First-principles data

| Crystal | Symmetry | System | Method | Remark | Result |
|---|---|---|---|---|---|
| tetragonal LaCoSb$_2$ | P4/nmm | (100)-oriented surface, film 6.5 angstroms in thickness | DFT-PBEsol | - | net spin moment 0.03 μ_B/atom |
| rhombohedral InGa$_4$Al$_2$As$_7$ | R3m | neutral $\mathrm{V_{Ga}}$ (site 3 of 4), 42 atoms per supercell | DFT-HSE06 | doubtful: the run may have ended in a false, metastable or unconverged electronic or spin state | calculated largest spacing between adjacent energy levels near the Fermi level 0.338 eV; calculated highest occupied to lowest unoccupied eigenvalue gap 0.000 eV; cell spin magnetic moment 0.000 μB; maximum spin magnetic moment on a single atom 0.143 μB |
| Ta2VRu5 | Pbam | (100) surface, 13.3 Å film | PET-OMat-S (machine-learned potential) | - | γ$_{surf}$ 2.83 J m⁻² |
| Mo5RuAgAl | Pmm2 | Sn substituting for Al, 1 in 4 | PET-MAD-S 1.6 (machine-learned potential) | - | ΔE$_{sub}$ 1.48 eV |
| cubic ordered FeSi$_{0.75}$Ge$_{0.25}$ | Im$\bar{3}$m | - | MACE-MPA-0 (machine-learned potential) | - | volume 10.5 A^3/atom |
| tetragonal Zr$_2$ZnIn | P4/mmm | - | r²SCAN+SOC | - | density of states N(E) averaged over approximately E$_F$ ± 0.4 eV 0.781 states/eV per atom |
| orthorhombic CaMgSb$_2$ | Pmmn | neutral $\mathrm{H_{i}}$, 32 atoms per supercell | DFT-r2SCAN | - | calculated highest occupied to lowest unoccupied eigenvalue gap 0.000 eV |
| monoclinic Ga$_3$Al$_3$AsSb$_5$ | Pm | neutral $\mathrm{V_{Sb}}$ (site 5 of 5), 24 atoms per supercell | DFT-HSE06 | - | calculated highest occupied to lowest unoccupied eigenvalue gap 0.000 eV |
| TaFeGe | Pnma | (010) surface, 3.8 Å film | TM | - | density of states N(E) averaged over approximately E$_F$ ± 0.2 eV 0.759 states/eV per atom; spin polarisation of the electronic states near the Fermi level 8.39 %; maximum spin magnetic moment on a single atom 1.621 μB |
| tetragonal MgGa$_2$Te$_4$ | I$\bar{4}$2m | (101)-oriented surface, film 5.4 angstroms in thickness | DFT-HSE06 | - | average nearest-neighbor distance 2.552 angstrom; film thickness t from the outermost nuclear positions 4.375 angstrom; shortest interatomic distance 2.475 angstrom |
| TaVMo | - | film, in (100) orientation,, film thickness ~8 Å, plane indexed on the ordered lattice, Cr replacing the outermost V atoms | DFT-r2SCAN | doubtful | net spin moment 0.41 μ_B/atom |
| Si6Ge5S | Cm | close pair | DFT (LDA) | doubtful: it includes the strain energy of another functional's geometry | pairwise interaction energy ΔE$_{int}$ (positive = repulsive) -1.069 eV |
| monoclinic Fe$_3$Pt$_4$Ni$_2$ | C2/m | (100)-oriented surface, film 15.7 angstroms in thickness | DFT-PBEsol | - | net spin moment 1.27 μ_B/atom |
| OsTlO3 | R-3 | - | DFT-HSE06 | doubtful: it includes the strain energy of another functional's geometry | E$_{form}$ -0.74 eV/atom |
| tetragonal NaMnBi | P4/nmm | - | PBEsol+DMFT | - | maximum dynamically screened moment of a d shell in the paramagnetic state 4.645 μB; largest instantaneous d-shell magnetic moment 4.684 μB |
| AuSn2Bi | R-3m | (11-20) surface, 8.5 Å film | rMS-RPBEl | - | work function 4.12 eV |
| triclinic La$_6$Bi$_2$AsTe$_3$ | P$\bar{1}$ | $\mathrm{Ge_{Bi}}$, 1 out of 6 | rev-vdW-DF2 | doubtful: it includes the strain energy of another functional's geometry | ΔE$_{sub}$ 0.05 eV |
| chalcopyrite CGSe | - | (110)-oriented surface, film 5.9 angstroms in thickness | DFT-PBEsol | - | IP 5.33 eV |
| Ga3As2Sb | P31m | (10-10) surface, 6.2 Å film | DFT-PBEsol | - | γ$_{surf}$ 0.57 J m⁻² |
| tetragonal IrPt | I4$_1$/amd | (001)-oriented surface, film 15.5 angstroms in thickness | DFT (LDA) | - | work function 6.00 eV |
| rhombohedral Y$_4$Zn$_3$Sn | R$\bar{3}$m | $\mathrm{Cd_{Sn}}$, doped with 25% cadmium | DFT-HSE06 | - | density of states N(E) averaged over approximately E$_F$ ± 0.4 eV 0.548 states/eV per atom |
| ScZrN2 | R-3m | (11-20) surface, 4.8 Å film | HSE12s | - | density of states N(E) averaged over approximately E$_F$ ± 0.2 eV 0.405 states/eV per atom |
| tetragonal NiCu$_4$ | I4/mmm | (101)-oriented surface, film 9.9 angstroms in thickness | EAM (force field) | - | γ$_{surf}$ 2.37 J m⁻² |
| tetragonal Ti$_4$IrAg | P4/mmm | - | PBEsol+DMFT | - | maximum dynamically screened moment of a d shell in the paramagnetic state 0.078 μB; largest instantaneous d-shell magnetic moment 1.678 μB; ratio of the quasiparticle effective mass to the band mass 1.139 |
| monoclinic AgMnO$_2$ | C2/m | (010)-oriented surface, film 8.6 angstroms in thickness | DFT-PBEsol | not the ground state | density of states N(E) averaged over approximately E$_F$ ± 0.2 eV 0.276 states/eV per atom; spin polarisation of the electronic states near the Fermi level 86.95 %; maximum spin magnetic moment on a single atom 3.407 μB |
| tetragonal Ca$_2$MnIr$_4$P$_3$ | P$\bar{4}$m2 | - | r²SCAN+rVV10 | not the ground state | E$_{form}$ -0.84 eV/atom |
| tetragonal Sc$_4$ZrNi$_5$ | P4/mmm | (101)-oriented surface, film 12.2 angstroms in thickness | HSE12s | doubtful: it includes the strain energy of another functional's geometry | γ$_{surf}$ 1.79 J m⁻² |
| TiMo3S4Se4 | P3m1 | neutral S vacancy (site 1 of 4), 36-atom cell | GFN1-xTB (tight binding) | doubtful: it relaxed to a cell whose proportions differ from the given one's by over 8% | density of states N(E) averaged over approximately E$_F$ ± 0.4 eV 0.301 states/eV per atom |
| monoclinic Ru$_2$RhCo$_3$Al$_6$ | Pm | neutral $\mathrm{V_{Co}}$ (site 2 of 3), 36 atoms per supercell | DFT-r2SCAN | - | density of states N(E) averaged over approximately E$_F$ ± 0.4 eV 0.349 states/eV per atom |
| cubic ScMnFe$_4$ | F$\bar{4}$3m | neutral $\mathrm{Sc_{Fe}}$, 24 atoms per supercell | DFT-r2SCAN | - | density of states N(E) averaged over approximately E$_F$ ± 0.4 eV 0.957 states/eV per atom; spin polarisation of the electronic states near the Fermi level -58.91 %; cell spin magnetic moment 47.38 μB; maximum spin magnetic moment on a single atom 3.816 μB |
| cubic MgNi$_2$Al | Fm$\bar{3}$m | (110)-oriented surface, film 10.3 angstroms in thickness | mBEEF | doubtful: it includes the strain energy of another functional's geometry | γ$_{surf}$ 1.53 J m⁻² |
| monoclinic ordered Sc$_3$Sn$_{0.5}$Ge$_{0.5}$S$_2$ | C2/m | - | DFT-r2SCAN | - | density of states N(E) averaged over approximately E$_F$ ± 0.4 eV 0.504 states/eV per atom; mixing energy relative to Sc$_3$GeS$_2$ and Sc$_3$SnS$_2$ in the P$\bar{3}$m1 structure 28.55 meV per atom |